First-principles data

wurtzite AlN (P63mc), Zn on Al's site next to Zn on Al's site, charge 0, spin 1, about Cs symmetry, nucleus: Al with 4 N at 1.87 to 1.90 Å, 2.91 Å from the atom with the most spin / DD-PBE0 on HSE06 geometries (remark: sensitive to the k-mesh; the isotropic part lacks core polarization) / isotropic ²⁷Al hyperfine coupling a -10.7 MHz / axial ²⁷Al hyperfine coupling b (A∥ = a + 2b) 0.44 MHz
α-Al2O3 (R-3c), Cl on O's site next to Y on Al's site, charge 0, spin 1/2, about C1 symmetry, nucleus: Al with 6 O at 1.83 to 2.02 Å, 2.89 Å from the atom with the most spin / PBEsol on HSE06 geometries (remark: this charge is never the stable one; the isotropic part lacks core polarization) / isotropic ²⁷Al hyperfine coupling a 51.7 MHz / axial ²⁷Al hyperfine coupling b (A∥ = a + 2b) 0.15 MHz